Calculated properties

| formula | space group | functional | remark | energy of mixing from CoAl and IrAl in the Pm-3m structure [meV/atom] |
|---|---|---|---|---|
| Al₃Co₂Ir | P-3m1 | SCAN | doubtful: it includes the strain energy of another functional's geometry | -14.17 |